Calculated properties

Crystal  Symmetry  System  Method  Remark  Result
RhSn4(1 1 0) slab  Ccce, #68  11.1 Å film  GGA-PBEsol  -  density of states N(E) averaged over approximately EF ± 0.2 eV 0.399 states/eV per atom
HfIrCuAl(1 1 0) slab  F-43m, #216  6.6 Å film  vdW-DF-cx  doubtful: it includes the strain energy of another functional's geometry  surface energy per unit area 2.1 J/m2
GeS2  I-42d, #122  aluminum on the germanium site, 25% Al  r²SCAN  -  net spin magnetic moment per cell 1 Bohr magnetons; maximum local spin moment 0.106 Bohr magnetons
MgNiSi  I4/mmm, #139  neutral nickel vacancy, 30-atom cell  DFT-LDA  -  density of states N(E) averaged over approximately EF ± 0.4 eV 0.445 states/eV per atom
Ta3MoSi2  Fmm2, #42  -  GGA-PBEsol  -  compression modulus 233 GPa
Y2IrNi  Fm-3m, #225  zirconium on the yttrium site, 1 in 16  r2SCAN+rVV10+SOC  doubtful: it includes the strain energy of another functional's geometry  substitution energy -0.1 eV
MgLaPd2Zn  I-4m2  (100) surface, 4.0 Å film  SOGGA  -  work function Φ 3.6 eV
LaNiSnSi  Cmcm  (001) surface, 6.5 Å film  r²SCAN  -  work function Φ 3.9 eV
V2AgO6  P-1, #2  neutral silver vacancy, 36-atom cell  MS1  -  net spin magnetic moment per cell 1 Bohr magnetons; maximum local spin moment 0.234 Bohr magnetons
CdHg3SeTe3  R3m  As substituting for Se, 1 in 4  HSE  -  computed max. energy gap near EF 0.214 eV; computed energy gap between occupied and unoccupied states 0.000 eV
BaMg2S3  Immm  Se substituting for S (6-fold site), 1 in 27  GW (G₀W₀@r2SCAN)  -  computed max. energy gap near EF 3.406 eV; computed energy gap between occupied and unoccupied states 3.406 eV
ScAsO4  P2_1/c, #14  -  GGA-PBEsol  -  average electron effective mass 0.51 mₑ
orthorhombic CaTiO3  Pnma, #62  lutetium on the calcium site, 1 in 8  PET-OMat-S (machine-learned potential)  -  substitution energy -1.3 eV
Y5Pd4In  P4/mmm, #123  -  r²SCAN  -  lattice constant a 3.529 Å; c 18.00 Å; density 7.298 g/cm3; average nearest-neighbour interatomic distance 3.050 Å; shortest interatomic distance 3.016 Å
V2CuAl  P4/mmm, #123  neutral antisite aluminum on the vanadium sublattice, 32-atom cell, from the pure elements  HSE  doubtful: it includes the strain energy of another functional's geometry  E_form -0.2 eV
HgInPSe  R3m  (11-20) surface, 10.5 Å film  HISS  -  ionization potential 6.0 eV
MnIr8  I4/mmm  neutral Ir vacancy (next to 11 Ir and 1 Mn), 27-atom cell  HSE03  -  density of states N(E) averaged over approximately EF ± 0.4 eV 0.715 states/eV per atom; DOS spin polarization near EF 1.46 %; maximum local spin moment 3.905 Bohr magnetons
Sr2TiPbO6  P2_1/c, #14  neutral oxygen vacancy (site 1 of 3), 40-atom cell  HSE  -  computed max. energy gap near EF 2.448 eV; computed energy gap between occupied and unoccupied states 2.448 eV
MgCoGe  P4/nmm, #129  iridium on the cobalt site, 1 in 8  LAK  doubtful: it includes the strain energy of another functional's geometry  substitution energy -1.2 eV
Fe6Co3PtNi2  Imm2, #44  neutral antisite cobalt on the nickel sublattice (next to 4 Co and 8 Fe), 36-atom cell, from the pure elements  r²SCAN  doubtful: it includes the strain energy of another functional's geometry  E_form 0.2 eV
Sr2AuN  R-3m  -  GGA-PBEsol  doubtful  hole effective mass (harmonic mean over directions) 2.045 mₑ
D03 Fe3Si  -  copper on the silicon site, 25% Cu  r²SCAN  -  density of states N(E) averaged over approximately EF ± 0.4 eV 0.726 states/eV per atom; DOS spin polarization near EF -43.43 %; net spin magnetic moment per cell 27.03 Bohr magnetons; maximum local spin moment 2.542 Bohr magnetons
Ti6ZnSn  P4/mmm, #123  -  DFT-LDA  doubtful: it includes the strain energy of another functional's geometry  enthalpy of mixing ΔH_mix from the Pm-3m end members Ti3Sn and Ti3Zn -8.161 meV atom⁻¹
In4PAsBi2  Amm2, #38  -  r²SCAN  -  atomic volume 32 Å³ per atom